Calculated properties

| crystal | space group | case | method | result |
|---|---|---|---|---|
| Ga6N3PAs2 | #157 | - | DFT-HSE06 | lowest zone-center optical phonon frequency (negative if imaginary) 82.83 1/cm |
| TlCdBiCl6 | #149 | - | DFT-r2SCAN | lowest zone-center optical phonon frequency (negative if imaginary) 25.28 1/cm; one-third of the trace of the high-frequency dielectric tensor 3.401; long-wavelength index of refraction (isotropic average) 1.844; extraordinary minus ordinary refractive index -0.079 |
| Rn | #194 | at 3 GPa | rVV10 | lowest zone-center optical phonon frequency (negative if imaginary) 31.41 1/cm |
| CuAu-ordered CuAlSe2 | P-4m2 | +0.8% uniaxial strain along [110] | HSE06+D3 | lowest zone-center optical phonon frequency (negative if imaginary) 62.89 1/cm |
| GeAsSe | #52 | +2.25% uniaxial strain parallel to [010] | PET-OMat-S+D3(BJ) (machine-learned potential) | lowest zone-center optical phonon frequency (negative if imaginary) 18.44 1/cm |
| Ag3Sb | #59 | +2.25% (010) biaxial strain | DFT-r2SCAN | lowest zone-center optical phonon frequency (negative if imaginary) 41.30 1/cm |
| Ga2AlAs3 | #156 | at 1 GPa | DFT-r2SCAN | lowest zone-center optical phonon frequency (negative if imaginary) 62.86 1/cm; direction-averaged lattice contribution to the thermal conductivity at 300 K 40.09 W/(m·K); phonon thermal conductivity κ_ph in the plane normal to c at 300 K 43.56 W/(m·K); isotopically pure lattice thermal conductivity κ_pure at 300 K, averaged over x, y and z 40.76 W/(m·K) |
| LuCoC2 | #38 | +0.75% shear deformation between [001] and [010] | PET-OMat-S (machine-learned potential) | lowest zone-center optical phonon frequency (negative if imaginary) 170.4 1/cm |